With r2SCAN+rVV10, we obtain for MgGe3Br8 [R-3m] a Vzz(Mg) of 0.049 ×10²¹ V/m², a ηQ(Mg) of 0.00, a magnitude of CQ(Mg) of 0.234 MHz, a Mg NQR frequency ν_NQR (highest line) of 0.070 MHz, a Vzz(Ge) of 0.75 ×10²¹ V/m² and a ηQ(Ge) of 0.10.

Calculations on NiBr2 [R-3m] with r2SCAN+U+rVV10 shifted to the HSE06 gap yield an ordinary index no at 589 nm (E ⊥ c) of 2.19 and a nc(589 nm) of 2.10.